a collision-limit estimate on ωB97M-V//PBE0-D3(BJ) predicts that the gas-phase reaction TaF2(OH)3 → TaF(OH)3 + F (remark: not checked against measurements) has an upper limit of log10 k∞ (k∞ in s⁻¹) at 200 °C of -46.4, an upper limit of log10 k∞ (k∞ in s⁻¹) at 300 °C of -35.0 and an upper limit of log10 k∞ (k∞ in s⁻¹) at 400 °C of -27.0.